| compound | space group | functional | crystal density [g/cm^3] | energy above the convex hull of competing phases [meV per atom] | atomization energy per atom [eV per atom] | density of states at the Fermi level [per eV per atom] |
|---|---|---|---|---|---|---|
| BiIn$_2$Pt$_3$ | No. 191 | r²SCAN+rVV10 | 13.41 | 208 | 4.66 | 0.79 |